1. ordered Cs0.8Rb0.2Br [I4/mmm]: r2SCAN+rVV10 average Bader volume per Cs atom 40.6 Å^3, average Bader volume per Rb atom 31.6 Å^3, average Bader volume per Br atom 48.8 Å^3
2. La3Sb2As [Immm]: r2SCAN+rVV10 average Bader volume per La atom 24.0 Å^3, average Bader volume per Sb atom 43.9 Å^3, average Bader volume per As atom 38.1 Å^3
3. Na3TeO3F3 [R3]: DFT (r2SCAN) average Bader volume per Na atom 8.5 Å^3, average Bader volume per Te atom 9.2 Å^3, average Bader volume per O atom 17.6 Å^3, average Bader volume per F atom 15.2 Å^3
4. HgAs2O6 [P-31m]: DFT (r2SCAN) average Bader volume per Hg atom 17.8 Å^3, average Bader volume per As atom 5.9 Å^3, average Bader volume per O atom 12.3 Å^3
5. Ni2ZnGa2 [P-3m1]: DFT (r2SCAN) average Bader volume per Ni atom 12.9 Å^3, average Bader volume per Zn atom 12.4 Å^3, average Bader volume per Ga atom 14.6 Å^3
6. Al2K2O3F2 [C2/m]: DFT (r2SCAN) average Bader volume per K atom 19.9 Å^3, average Bader volume per Al atom 3.5 Å^3, average Bader volume per O atom 19.3 Å^3, average Bader volume per F atom 17.5 Å^3
7. Mg3(AsO4)2·8H2O [C2/m]: r2SCAN+rVV10 average Bader volume per Mg atom 4.6 Å^3, average Bader volume per H atom 1.7 Å^3, average Bader volume per As atom 7.4 Å^3, average Bader volume per O atom 15.5 Å^3
8. Pd2Ni2TiZr2As4 [Pm]: DFT (r2SCAN) average Bader volume per Zr atom 13.8 Å^3, average Bader volume per Ti atom 10.4 Å^3, average Bader volume per Ni atom 13.2 Å^3, average Bader volume per Pd atom 17.7 Å^3, average Bader volume per As atom 20.5 Å^3
9. TiMn2F8 [C2/m]: r2SCAN+U average Bader volume per Mn atom 10.0 Å^3, average Bader volume per Ti atom 6.4 Å^3, average Bader volume per F atom 13.3 Å^3
10. InMgLa2 [Fm-3m]: DFT (r2SCAN) average Bader volume per La atom 28.8 Å^3, average Bader volume per Mg atom 25.4 Å^3, average Bader volume per In atom 41.4 Å^3
11. Rh2MoTi3 [P4/mmm]: DFT (r2SCAN) average Bader volume per Ti atom 9.8 Å^3, average Bader volume per Mo atom 19.9 Å^3, average Bader volume per Rh atom 20.4 Å^3
12. Cr4AlCuSe8 [F-43m]: DFT (r2SCAN) average Bader volume per Cu atom 15.5 Å^3, average Bader volume per Al atom 6.7 Å^3, average Bader volume per Cr atom 10.7 Å^3, average Bader volume per Se atom 27.9 Å^3
13. Cu2Rh2La3Ge2Si2 [Immm]: DFT (r2SCAN) average Bader volume per La atom 21.7 Å^3, average Bader volume per Rh atom 19.2 Å^3, average Bader volume per Cu atom 18.1 Å^3, average Bader volume per Ge atom 23.6 Å^3, average Bader volume per Si atom 15.1 Å^3
14. ordered CuSe1.5S0.5 [Pm]: DFT (r2SCAN) average Bader volume per Cu atom 11.9 Å^3, average Bader volume per Se atom 22.7 Å^3, average Bader volume per S atom 20.8 Å^3
15. La5CaTe8 [I-4]: r2SCAN+rVV10 average Bader volume per Ca atom 15.0 Å^3, average Bader volume per La atom 23.2 Å^3, average Bader volume per Te atom 39.8 Å^3
16. C8H15AlN4O8P2 [P-1]: r2SCAN+rVV10 average Bader volume per Al atom 3.5 Å^3, average Bader volume per C atom 9.6 Å^3, average Bader volume per P atom 2.8 Å^3, average Bader volume per O atom 17.7 Å^3, average Bader volume per N atom 13.8 Å^3, average Bader volume per H atom 4.6 Å^3